Nb8Sn in I4/mmm | MACE-MPA-0 (machine-learned potential) | ΔHf -0.05 eV/atom
CrCo4 in I4/m | DFT-r2SCAN (remark: doubtful) | ΔHf 0.14 eV/atom
MgSc2Au2 in P4/mbm | DFT-HSE06 (remark: doubtful: it includes the strain energy of another functional's geometry) | ΔHf -0.73 eV/atom
V3Ru5 in Pbam | DFT (LDA) (remark: doubtful: it includes the strain energy of another functional's geometry) | ΔHf -0.18 eV/atom